According to HSE06 hybrid DFT, a Si dangling bond (backed by two Si and one O) with added F near the interface of SiO2 on Si(001) (model 3) (0.8 Å deep in Si, measured from interface 2) (remark: one site in one model; shallow levels aren't counted; a lower structure may be missing) has a most stable charge state over the full Si bandgap of 0.00 e.

According to r2SCAN meta-GGA, a Si dangling bond (backed by two Si and one O) near the interface of HfO2/SiO2 on Si(001) (model 2) (0.6 Å into the Si from interface 4, the lower (001) face of Si against SiO2) (remark: one site in one model; shallow levels aren't counted) has a most stable charge state over the full Si bandgap of 0.00 e.

At the r2SCAN meta-GGA level, a Si dangling bond (backed by two Si and one O) with B in place of the Si near the interface of HfO2 on Si(001) (d = 0.5 Å into Si, interface 1: upper Si(001)/HfO2) (remark: one site in one model; shallow levels aren't counted) shows a most stable charge state over the full Si bandgap of 0.00 e.

At the HISS level, interstitial oxygen near the Si4O5N2/Si(001) heterointerface (0.5 Å into the amorphous Si4O5N2 from interface 2, bonded to 2 Si at charge 0) (remark: one site in one model; shallow levels aren't counted; the defect moves or rebonds away from this site) shows a most stable charge state over the full Si bandgap of 0.00 e.

At the TASK level, a near-interface N dangling bond back-bonded to two Si for Si3N4 on Si(001) (4.1 Å from interface 2 on the amorphous Si3N4 side) (remark: one site in one model; shallow levels aren't counted) shows a most stable charge state over the full Si bandgap of -1 e.

According to TASK, Si dangling bond with two N and one O back bonds near the Si(001)/Si2N2O interface (3.4 Å from interface 2 on the amorphous Si2N2O side) (remark: one site in one model; shallow levels aren't counted) has a most stable charge state over the full Si bandgap of 1 e.